r²SCAN ΔSCF on r²SCAN+rVV10 geometries predicts that a surface O atom (bonded to 2 H and Hf; donating an H bond to O; 3.0 Å below the adsorbate-free surface's top heavy atom) beside reacted SiBr4 (split into Br3Si (on O) and Br (on Hf)) on OH-terminated amorphous HfO$_2$ (6.7 OH nm⁻²) (areal coverage of 0.84 per square nanometer) (remark: its lab check passed, but had no case like this; one small patch, and a learned potential made the glass; other products may be lower) has a core-level O 1s binding energy (from the vacuum level of the adsorbate-free surface, calibrated to one measured line) of 537.39 eV, a core-level O 1s binding-energy shift (relative to the substrate's own line) of 3.04 eV, an initial-state part of the O 1s shift (relative to the substrate's own line) of 1.49 eV and a final-state (screening) part of the O 1s shift (relative to the substrate's own line) of 1.55 eV.
r²SCAN ΔSCF on r²SCAN+rVV10 geometries gives an O atom (bonded to 2 Si of the surface) of adsorbed atomic O on amorphous Si$_3$N$_4$ terminated with 4.3 F and 4.3 NH per nm² (areal coverage of 0.86 per square nanometer) (remark: its lab check passed, but had no case like this; one small patch, and a learned potential made the glass; the surface is metastable, as it has a lower form; a bond of the surface opens) a core-level O 1s binding energy (from the vacuum level of the adsorbate-free surface, calibrated to one measured line) of 537.27 eV.